Calculated properties

[r²SCAN] Sn2Ge3SiN8 (R3m), uniaxially strained by +1.5% along [0001]: volume = 10.8 Å^3/atom
[LDA] LaY2ZrO (P4/mmm): volume = 22.0 Å^3/atom